Calculated properties

trigonal InGa2Al3P6 (space group P3m1) by GFN1-xTB (tight binding) → lowest zone-centre optic mode frequency (negative when imaginary) 37.07 cm⁻¹
CaMnO3 (space group Cmcm) by MACE-MPA-0 (machine-learned potential) (remark: without LO-TO splitting) → highest phonon wavenumber at q = 0 (without LO–TO splitting) 734 cm⁻¹